Simulation summary

V_O + H near the interface of a-HfO$_2$ on a-SiO$_2$ (1.5 Å into the a-SiO$_2$ from interface 1) was studied in TASK (remark: one site in one model; a metastable level in HSE06; the defect moves or rebonds away from this site; includes a wider rearrangement of the stack; the same calculation in HSE06 missed its lab check), where its E(0/-1) − E$_V$, with E$_V$ of amorphous HfO$_2$ equals 3.17 eV.